Computed values

Crystal  Space group  Theory  Remark  Result
orthorhombic Mg3MnFe2Pt6  Cmmm  DFT (LDA)  not the ground state; doubtful: it includes the strain energy of another functional's geometry  enthalpy of mixing ΔH_mix from the P4/mmm end members MgFePt2 and MgMnPt2 14.55 meV atom⁻¹
orthorhombic LaAuGa  Imm2  DFT-PBEsol  -  formation enthalpy -0.84 eV per atom
AgZn2AlS4  I-42m  DFT-r2SCAN  -  atomic volume 20.4 Å3/atom
YInOSe2  P4/nmm  PBEsol+U  -  theoretical E_g 0.73 eV